{"compound": "p(2×2) asymmetric-dimer phase of clean Si0.5Ge0.5(100)", "system": "As atom (in AsH2; bonded to 2 H, and to Si of the surface) of reacted AsH3 (split into AsH2 (on Si) and H (on Si)), coverage 0.82 per nm²", "method": "r2SCAN on r2SCAN+rVV10 geometries", "remark": "one random arrangement of the alloy; other products may be lower", "Bader charge of As (ground state) [e]": 0.15, "Bader charge of As (with the core hole, counting its charge) [e]": 0.02, "adsorbate's gain of Bader electrons with the core hole (which overstates the charge transfer)": 0.57}
{"compound": "CuAu-I ordered InGaAs2", "space_group": "P-4m2, no. 115", "system": "Ag dopant on a Ga site, In and Ga in alternate (001) planes (the real alloy is mostly random), charge -2, atom: As with 1 Ga at 2.41 Å, 1 Ag at 2.55 Å and 2 In at 2.58 Å, 2.5 Å from the defect", "method": "r2SCAN", "Bader charge of As (ground state) [e]": -0.61, "change in the Bader charge of As (from the perfect crystal) [e]": 0.08}